{"compound": "(100) Pt₃Mg₅ surface", "space_group": "I4/mcm", "system": "10.2 Å film", "method": "r²SCAN", "work function φ [eV]": 3.8}
{"compound": "Zn₃Cd₂Mg₃O₈", "space_group": "Cm", "system": "neutral Vac_Zn (site 2 of 3), 32-atom cell", "method": "LDA", "remark": "doubtful: the moment doesn't fit the electron count, so bands are partly filled on this k-mesh", "theoretical largest eigenvalue gap in the neighborhood of the Fermi level [eV]": 0.836, "theoretical occupied-unoccupied gap [eV]": 0.000}